First-principles data

ordered W1.5Mo0.5Cr (space group P4/mmm, tetragonal), (110) surface plane, 8.6 Å slab / DFT (r2SCAN) / calculated Eg 0.0 eV
InRu4Hf5 (space group P4/mmm, tetragonal), (110) surface plane, 6.7 Å slab / hybrid DFT (HSE06) / density of states N(E) averaged over approximately EF ± 0.2 eV 0.573 states/eV per atom
MoTlOI4 (space group P1), neutral I vacancy (site 2 of 2), 28-atom cell, from the pure elements / DFT (r2SCAN) (remark: not the ground state; doubtful: it includes the strain energy of another functional's geometry) / E_form 1.5 eV
fluorite-type platinum dialuminide, manganese at the aluminum position, 1 of 16 replaced / vdW-DF-C09 (remark: doubtful: it includes the strain energy of another functional's geometry) / substitutional energy 1.7 eV
half-Heusler IrNbGe (space group F-43m, cubic), neutral lithium in an interstitial position, simulation box of 24 atoms / WC / calculated largest energy gap near the Fermi level 0.630 eV / calculated electronic gap between occupied and empty levels 0.000 eV
CoFeTe4 (space group P2/m, monoclinic) / r²SCAN+rVV10 / average interlayer spacing 5.648 Å
ordered Cd0.6Hg0.4Te (space group Cm, monoclinic), arsenic at the tellurium position (next to 4 Cd), 1 of 15 replaced / hybrid DFT (HSE06) / calculated electronic gap between occupied and empty levels 0.000 eV
ZrSnS2Se2 (space group C2/m), sheet, 1 layer / r²SCAN+rVV10 / E_vac − E_VBM 6.5 eV
antiferroelectric lead zirconium oxide, germanium at the lead position (8-fold site), 1 of 8 replaced / r²SCAN+rVV10 / calculated largest energy gap near the Fermi level 2.929 eV / calculated electronic gap between occupied and empty levels 2.929 eV
Ni3Co3W2 (space group R32, rhombohedral), (10-10) surface plane, 3.9 Å slab / DFT (r2SCAN) / WF 4.7 eV
AlAuMoTi (space group Pmmm, orthorhombic), hafnium at the titanium position, 1 of 8 replaced / PET-OMat-S (machine-learned potential) / substitutional energy 0.2 eV
Zn3CdSSeTe2 (space group Amm2) / DFT-PBEsol / mass density 5.456 g/cm3 / average nearest-neighbor distance ⟨dNN⟩ 2.477 Å / lattice parameter along the a axis 4.193 Å / lattice parameter b 8.315 Å / c 11.78 Å / average distance between Cd and its 4 nearest neighbours 2.643 Å
PdPtLa2Mg4 (space group Amm2, orthorhombic), (010) surface plane, 6.4 Å slab / DFT-PBEsol / surface energy per unit area 1.1 J m⁻²
PbLi2GeSe4 (space group I-42m, tetragonal), neutral selenium on the lead site, simulation box of 32 atoms / DD-RSH-CAM / calculated largest energy gap near the Fermi level 1.863 eV / calculated electronic gap between occupied and empty levels 1.863 eV
Se2O (space group C2, monoclinic) / rev-vdW-DF2 / threshold energy for strong absorption (10 per micrometer) 1.691 eV / reflectivity R(λ = 589 nm) 42.66 % / k at 589 nm 1.405 / k at 193 nm 1.327
PtNiSr6 (space group P312, trigonal) / DFT-PBEsol / V/N 40 Å3/atom
Pb5SSe3Te (space group I4mm), (100) surface, 4.3 Å film / hybrid DFT (HSE06) / average nearest-neighbor distance ⟨dNN⟩ 2.836 Å / film thickness t from the outermost nuclear positions 3.555 Å / minimum distance between any two atoms 2.731 Å
WZr2Ge2 (space group P4/mbm, tetragonal), (100) surface plane, 13.6 Å slab / r²SCAN+SOC / surface energy per unit area 2.4 J m⁻²
TiK2S3 (space group C2/c, monoclinic), neutral missing titanium atom, supercell size: 24 atoms, reference: pure elements / DFT-PBEsol / E_form 5.6 eV
CaScZnGa, (110) film, about 7 Å thick, with La for the outermost Ca / MS-PBEl / density of states N(E) averaged over approximately EF ± 0.2 eV 0.803 states/eV per atom
Ag6Al, (101) film, about 9 Å thick ({771} on the underlying cubic axes) / hybrid DFT (HSE06) / calculated Eg 0.0 eV
GaAuMg6 (space group I4/mmm, tetragonal) / PET-MAD-S 1.6 (machine-learned potential) / incompressibility 43 GPa
K2HZnSbS4 (space group P-1, triclinic) / hybrid DFT (HSE06) / calculated largest energy gap near the Fermi level 3.757 eV / calculated electronic gap between occupied and empty levels 3.757 eV
FeSc3C4 (space group Immm, orthorhombic), (100) surface plane, 5.0 Å slab / hybrid DFT (HSE06) / WF 3.7 eV
Bi2Ba5O2 (space group C2/m, monoclinic) / DFT-PBEsol / V/N 33 Å3/atom
RbKCdO2 (space group I4mm) / hybrid DFT (HSE06) / calculated Eg 3.0 eV
HgCd2SeTe2 (space group Cm, monoclinic), bismuth at the selenium position, 1 of 6 replaced / DFT (r2SCAN) / lattice parameter along the a axis 15.23 Å / lattice parameter b 4.591 Å / c 6.372 Å / average nearest-neighbor distance at the 4-coordinate dopant site 2.837 Å / change in average atomic volume 1.297 %
Sc5PtAu4 (space group P4/mmm), (110) surface, 4.7 Å film / vdW-DF-cx / WF 3.0 eV
Al3ZnSc2 (space group P6_3/mmc, hexagonal), copper at the zinc position, 1 of 6 replaced / DFT-PBEsol / density of states N(E) averaged over approximately EF ± 0.4 eV 0.707 states/eV per atom
ZnPtSrBa (space group R3m, rhombohedral) / DFT (r2SCAN) / density of states N(E) averaged over approximately EF ± 0.2 eV 0.597 states/eV per atom
Cu2BaP2 (space group P4/nmm, tetragonal), (100) surface plane, 8.5 Å slab / r²SCAN+D3(BJ) / density of states N(E) averaged over approximately EF ± 0.2 eV 0.418 states/eV per atom
InPt3 (space group C2/m, monoclinic), neutral hydrogen in an interstitial position, simulation box of 32 atoms / DFT (r2SCAN) / maximum host-atom displacement Δr_max 0.042 Å